GGA-PBEsol gives PdNi2Co (space group P4/mmm, #123) a bulk modulus B of 221 GPa.
PET-OMat-S (machine-learned potential) predicts that Zn4HgSSe4 (space group I-4m2, #119) has a bulk modulus B of 55 GPa.
PET-OMat-S (machine-learned potential) predicts that LaW2SiGeC (space group P4mm) has a bulk modulus B of 156 GPa.
SevenNet-0 (machine-learned potential) predicts that Ru4Mn2SiGe (space group P4/mmm, #123) (using the Mn2Co4SiGe cell parameters) has a bulk modulus B of 446 GPa.
r²SCAN predicts that MgSiCo2 (space group Fm-3m, #225) has a bulk modulus B of 188 GPa.
GGA-PBEsol predicts that ZnCa2O3 (space group Immm, #71) has a bulk modulus B of 130 GPa.
GGA-PBEsol predicts that CuNi (space group Pmma) has a bulk modulus B of 199 GPa.
SevenNet-0 (machine-learned potential) gives BaCu3Si (space group P4/nmm) a bulk modulus B of 54 GPa.
GGA-PBEsol predicts that Cr2PbSrO8 (space group I-4m2, #119) has a bulk modulus B of 65 GPa.
SevenNet-l3i5 (machine-learned potential) gives CaAgAs (space group P-62m) a bulk modulus B of 61 GPa.
PET-OMat-S (machine-learned potential) predicts that Au2Si (space group Fm-3m) has a bulk modulus B of 103 GPa.
MACE-MPA-0 (machine-learned potential) gives MnCu4Si2S7 (space group C2, #5) a bulk modulus B of 79 GPa.